Computed values

## InGaZnO4 (space group P2/m), Li on Zn's site next to W on In's site, Ga and Zn ordered in rows, charge 0, spin 1, on the In site with 6 O at a mean 2.19 Å, about C1 symmetry, nucleus: W with 6 O at 1.98 to 2.13 Å, part of the defect and with the most spin
DD-PBE0 on HSE06 geometries results
remark: transition-metal guests' couplings missed their lab check; sensitive to the k-mesh; rough, as it's sensitive to the k-mesh; the orbital term is left out, and may be large; the isotropic part lacks core polarization
dipolar hyperfine constant T(¹⁸³W) (A∥ = A_iso + 2T): 16.6 MHz

## amorphous HfO2 with 6.7 OH per nm², Si atom (in Br3Si; bonded to 3 Br, and to O of the surface) of reacted SiBr4 (split into Br3Si (on O) and Br (on Hf)), coverage 0.84 per nm²
HSE06 ΔSCF on r²SCAN+rVV10 geometries results
remark: its lab check passed, but had no case like this; one small patch, and a learned potential made the glass; other products may be lower
Si 2p3/2 binding energy (referenced to the vacuum level of the adsorbate-free surface, calibrated to one measured line): 107.31 eV

## Ta on S's site in free-standing monolayer 2H-WS2
rev-vdW-DF2 results
remark: not checked against measurements
E^f[X⁰] with bcc Ta and α-S as reference states: 5.33 eV

## breakup of surface-bound SiHI2 into an adsorbed SiHI fragment and one iodine adatom on the scandium/silicon-terminated (010) face of ScSi (c the shortest axis, b the longest)
harmonic transition-state theory on optB88-vdW//rev-vdW-DF2 results
remark: the same calculation in rev-vdW-DF2 missed its lab check on barriers; the saddle has no imaginary mode on a rigid slab; a reactant or product has no intact minimum; further bonds break past the saddle
log10 k_fwd (s⁻¹) at 200 °C: 12.3
log10 k_fwd (s⁻¹) at 300 °C: 12.3
log10 k_fwd (s⁻¹) at 400 °C: 12.3